crystal  space group  case  functional  result
Mg2PtGaO6  R3  -  rev-vdW-DF2  N(E) within ~0.4 eV of E_F 0.441 states/eV per atom
monoclinic In₂Ge₂O₇  -  Mn(Ge) defect, sublattice concentration 1/6  r2SCAN+rVV10  net magnetic moment of the simulation cell (spin only) 3 Bohr magnetons; highest spin moment of any atom 2.425 Bohr magnetons
Sc₃Zr₃MnBiSb  P6̄  -  r2SCAN  N(E) within ~0.4 eV of E_F 0.819 states/eV per atom; spin polarisation of the electronic states near the Fermi level 35.24 %; highest spin moment of any atom 2.976 Bohr magnetons; alloy formation enthalpy from the P6̄2m parent compounds Sc₃Zr₃MnSb₂ and Sc₃Zr₃MnBi₂ 0.227 meV/atom
Pd2NiSn4  R-3m  (10-11) surface, 10.8 Å film  r2SCAN  average nearest-neighbor distance ⟨d_NN⟩ 2.631 Å; slab thickness d between the centres of the outermost atoms 9.235 Å; shortest interatomic distance d_min 2.537 Å
ScFe₂SnO₆  R3  Bi(Sn) defect, sublattice concentration 1/4  PBEsol  substitution energy 1.08 eV
AgCu2  -  (11-20) film, about 8 Å thick ({211} on the underlying cubic axes)  HISS  computed energy band gap 0.00 eV
InVO₄-V  -  Ag(In) defect, sublattice concentration 1/4  r2SCAN  unit-cell edge length a 4.737 Å; length of lattice vector b 5.692 Å; lattice constant c 4.919 Å; average distance from the impurity site to the 6 nearest atoms 2.179 Å; relative change in volume per atom 0.541 %
Y₂PTe  R3m  S(P) defect, 25% S substitution  PBEsol  N(E) within ~0.4 eV of E_F 0.413 states/eV per atom